Computed values

Formula; Symmetry; System; Functional; Remark; Result
Gd2Ge2O7; C2/m; (110) surface, 5.5 Å film; DFT (r2SCAN); -; magnetic moment per atom 1.27 μB per atom
MgCdZnTe3 (010); Cm; slab thickness = 4.5 Å; DFT (r2SCAN); -; calculated electronic band gap 2.84 eV
Y5ScAl4; P4/mmm; (110) surface, 7.5 Å film; hybrid DFT (HSE06); doubtful: it includes the strain energy of another functional's geometry; γ_surf 1.21 J/m^2
ordered Ba0.5Ca0.5AuAs (11-20); P-3m1; slab thickness = 4.5 Å; hybrid DFT (HSE06); -; ionization potential 3.86 eV
ordered YSc0.75In0.25N2; R3m; neutral Cu interstitial, 48 atoms per supercell, pure elements as reference; DFT-PBEsol; -; ΔEf 3.69 eV
Mg3Sc4Al; P4/mmm; neutral vacancy on the Mg sublattice (14-fold site), 32 atoms per supercell, pure elements as reference; DFT (r2SCAN); -; ΔEf 1.89 eV
YIr6Ge3Si; P-6m2; neutral native Ir interstitial, 33 atoms per supercell, pure elements as reference; AM05; doubtful: it includes the strain energy of another functional's geometry; ΔEf 3.76 eV
K2HOCl (100); P21/m; slab thickness = 12.1 Å; DFT (r2SCAN); -; ionization potential 4.66 eV
Sr2Pt2InSn3 (010); Cm; slab thickness = 6.6 Å; DFT-PBEsol; -; γ_surf 0.96 J/m^2
ZrNiCuAl; F-43m; substitutional Ga on the Al site, site fraction 1/8; TM; doubtful: it includes the strain energy of another functional's geometry; ΔE_sub 0.02 eV
Sr3Ca4Zn (110); P4/mmm; slab thickness = 8.2 Å; DFT (LDA); doubtful: it includes the strain energy of another functional's geometry; γ_surf 0.67 J/m^2
RbKS; Pnma; substitutional Cs on the Rb site, site fraction 1/8; DFT (LDA); -; "calculated largest gap near EF 2.056 eV; calculated gap between the highest occupied and lowest unoccupied levels 2.056 eV"
SrAuAs; P63/mmc; neutral vacancy on the Sr sublattice, 24 atoms per supercell, pure elements as reference; hybrid DFT (HSE06); doubtful: it includes the strain energy of another functional's geometry; ΔEf 3.58 eV
RuWO5; Pmma; -; PBEsol+DMFT; -; calculated electronic band gap 0.00 eV
beta-GaS; P63/mmc; Cd substituting for Ga, 1 in 16; r2SCAN+D3(BJ); -; "lattice constant a 3.613 Å; c 15.27 Å; average nearest-neighbor distance at the 4-coordinate dopant site 2.500 Å; volumetric strain based on volume per atom 0.324 %"
Pt2NiCuAl6; P3m1; neutral native Pt interstitial, 30 atoms per supercell, pure elements as reference; DFT-PBEsol; -; ΔEf -1.68 eV